DFT results

PBE+D3(BJ) predicts that Bi₄SSe₃I₄ [Pm] has a ΔHf of -0.60 eV per atom.
GGA-PBE predicts that SrTaTe₃ [P6₃/mmc] has a ΔHf of -0.69 eV per atom.
optB88-vdW predicts that Sc₂AlSb₃ [P6̄m2] has a ΔHf of -0.56 eV per atom.
r²SCAN predicts that Ca2LaRuO6 [R-3] (remark: not the ground state) has a ΔHf of -2.62 eV per atom.
PET-OMat-S (machine-learned potential) gives Ta₂Si [I4/mcm] a ΔHf of -0.57 eV per atom. When it is measured, the formation enthalpy is -30 kcal/mol (298 K).
PBE+U predicts that CuNi2P2O8 [P21/c] has a ΔHf of -2.05 eV per atom.
MACE-MPA-0 (machine-learned potential) gives ordered In₀.₅Ga₀.₅Sb₀.₅As₀.₅ [R3m] a ΔHf of -0.21 eV per atom.
LDA predicts that SrRuO₃ [C2/m] (remark: doubtful: it includes the strain energy of another functional's geometry) has a ΔHf of -2.10 eV per atom.
r²SCAN gives ordered Ba₀.₅Sr₀.₅NbO₃ [P4/mmm] a ΔHf of -3.16 eV per atom.
GGA-PBEsol predicts that Fe₂Co₅Ni [P4/mmm] has a ΔHf of 0.03 eV per atom.
PET-OMat-S (machine-learned potential) gives ZnSiN₂ [P6̄m2] (remark: doubtful: it includes the strain energy of another functional's geometry) a ΔHf of 0.40 eV per atom.
SevenNet-0 (machine-learned potential) predicts that ThSbTe [P4/nmm] has a ΔHf of -1.07 eV per atom.
LDA predicts that ordered W₀.₇₅Mo₀.₂₅Se₂ [Pm] (remark: doubtful: it includes the strain energy of another functional's geometry) has a ΔHf of -0.52 eV per atom.
GGA-PBE predicts that Ag2Cu7Sn2In [P3m1] has a ΔHf of 0.06 eV per atom.
PET-OMat-S (machine-learned potential) predicts that FeCo₂Pt₄ [R3̄m] has a ΔHf of -0.08 eV per atom.
GGA-PBE gives Cu₂TiSnO₆ [R3] (remark: doubtful: it includes the strain energy of another functional's geometry) a ΔHf of -1.44 eV per atom.